DFT results

M-type LuTaO4 (No. 15), Pt incorporated on the Ta sublattice (Pt_{Ta}), substitution level 1/4
functional: BEEF-vdW
net spin magnetisation per cell: 1 μ_B
largest atomic spin magnetic moment: 0.370 μ_B

VCu2, (101) film, about 10 Å thick ({331} on the underlying cubic axes), with Au for the outermost Cu
functional: DFT-LDA
remark: doubtful
WF: 5.2 eV

cubic Cr3Ge (No. 223)
functional: DFT-LDA
density of electronic states g(E) within roughly 0.4 eV on either side of the Fermi level: 0.771 states/eV per atom

hexagonal Hf3Zr3GaSb2 (No. 189), (10-10) facet, slab thickness = 19.5 Å
functional: r2SCAN meta-GGA
density of electronic states g(E) within roughly 0.2 eV on either side of the Fermi level: 0.732 states/eV per atom

Sr2Ru3O8 (C2/m), (110) surface, 10.8 Å film
functional: AM05
density of electronic states g(E) within roughly 0.2 eV on either side of the Fermi level: 0.717 states/eV per atom
spin polarisation of the electronic states near the Fermi level: -6.65 %
largest atomic spin magnetic moment: 0.579 μ_B

tetragonal Sr2OTe (No. 129), neutral vacancy on the Sr sublattice (V_{Sr}) (10-fold site), 32-atom host supercell, chemical potentials taken from the elemental phases
functional: DFT (PBEsol)
E_form: 5.8 eV

tetragonal FeGaAl (No. 107), (110) facet, slab thickness = 10.7 Å
functional: DFT-LDA
remark: doubtful
WF: 4.6 eV

monoclinic Li4SeO5 (No. 15), vanadium incorporated on the Se sublattice, substitution level 1/4
functional: r2SCAN meta-GGA
net spin magnetisation per cell: 1 μ_B
largest atomic spin magnetic moment: 0.482 μ_B

cubic TiRuFeGe (No. 216), (110) facet, slab thickness = 10.4 Å
functional: r2SCAN meta-GGA
remark: doubtful: the cells may be in different spin or electronic states, so their differences needn't come from the stated change
WF: 4.3 eV

orthorhombic Mn5B3 (No. 69), neutral vacancy on the B sublattice (V_{B}) (10-fold site), 32 atoms/cell
functional: BEEF-vdW
density of electronic states g(E) within roughly 0.4 eV on either side of the Fermi level: 0.864 states/eV per atom
spin polarisation of the electronic states near the Fermi level: 40.92 %
net spin magnetisation per cell: 28.41 μ_B
largest atomic spin magnetic moment: 1.681 μ_B

tetragonal ScAuAg (No. 129), (100) facet, slab thickness = 5.3 Å
functional: optB88-vdW
density of electronic states g(E) within roughly 0.2 eV on either side of the Fermi level: 0.865 states/eV per atom

orthorhombic Pt2Cu5Ge (No. 55), (100) facet, slab thickness = 13.1 Å
functional: r2SCAN meta-GGA
density of electronic states g(E) within roughly 0.2 eV on either side of the Fermi level: 0.333 states/eV per atom

tetragonal Ag4SiO4 (No. 86), (001) facet, slab thickness = 9.3 Å
functional: HSE06 hybrid DFT
surface energy γ: 0.7 J m⁻²

tetragonal LaCuAuGe2 (No. 119), neutral Au-on-La antisite (Au_{La}), 25-atom host supercell, chemical potentials taken from the elemental phases
functional: vdW-DF-cx
remark: doubtful: it includes the strain energy of another functional's geometry
E_form: 4.9 eV

tetragonal MgLaSn2 (No. 121), Y incorporated on the La sublattice (Y_{La}) (12-fold site), substitution level 1/8
functional: r2SCAN+SOC
density of electronic states g(E) within roughly 0.4 eV on either side of the Fermi level: 0.271 states/eV per atom

Hf4Co7Ge6 (Im-3m), As substituting for Co (6-fold site), 1 in 14
functional: PBEsol+DMFT
largest long-lived d-shell local moment in the paramagnetic state: 0.252 μ_B
max. d-shell μ_inst: 1.440 μ_B